DFT results

WTa3 [P4/mmm, No. 123] was studied in r2SCAN, where its V/N equals 17.4 Å^3/atom.